Simulation summary

CrTiN2 (P4/mmm), chromium-site manganese, 1 in 8 by DFT (r2SCAN) -> ΔE_sub 0.2 eV
InGaPSb (P3m1), Sn substituting for Ga (next to 4 P), 25% Sn by DFT (PBE) (remark: doubtful) -> M_tot per cell 0.119 Bohr magnetons, maximum local spin moment 0.032 Bohr magnetons
SnZrSe4 (P2/m), selenium-site bismuth (next to 2 Sn and 1 Zr), 1 in 16 by MACE-MPA-0 (machine-learned potential) (remark: doubtful: it includes the strain energy of another functional's geometry) -> ΔE_sub 1.0 eV
VCa2N3 (C2/c), (001)-oriented surface, 5.7 Å film by PBE0 -> electron affinity 1.8 eV
HfWN2 (P-6m2), (11-20) surface, 7.3 Å film by PET-OMat-S (machine-learned potential) -> surface energy σ 2.0 J/m2
InSbSe3, freestanding sheet by r²SCAN+D3(BJ) (remark: doubtful) -> VBM depth below vacuum 6.0 eV
ordered Mg0.2Hg0.8Te (I-4m2), (100)-oriented surface, 6.9 Å film by DFT (PBEsol) -> VBM depth below vacuum 4.9 eV
SnSeS (P2/m) by r²SCAN+D3(BJ) -> ρ_calc 5.147 g/cm3, average nearest-neighbor distance ⟨dNN⟩ 2.622 Å, average distance d_avg from S to the 3 nearest atoms 2.592 Å, average distance d_avg from Se to the 3 nearest atoms 2.689 Å
BiIn2 (P-6m2), (11-20)-oriented surface, 13.6 Å film by DFT (LDA) (remark: doubtful: it includes the strain energy of another functional's geometry) -> surface energy σ 0.5 J/m2
NbTiSi2 (Immm), (010)-oriented surface, 6.7 Å film by rev-vdW-DF2 -> electron work function 4.1 eV
Mn2SbBi (P-6m2), (11-20) surface, 4.2 Å film by SevenNet-l3i5 (machine-learned potential) -> surface energy σ 0.7 J/m2
monoclinic AlGaO3 (C2/m), (001)-oriented surface, 11.0 Å film by SevenNet-l3i5 (machine-learned potential) -> surface energy σ 1.9 J/m2